Computed values

zinc-blende ZnTe, C diffusing interstitially, q = 0 by RPA+ on r2SCAN's orbitals (remark: r2SCAN's gap at that k-point is only 0.39 eV in one structure, and the RPA is unsure at small gaps; this method missed its lab check) => migration energy E_m for 3D transport 0.89 eV
pyrochlore lutetium titanate (space group Fd-3m), v_Lu migration, ion charge: 3, path: the easiest by r2SCAN on a learned potential's paths => diffusion barrier 1.97 eV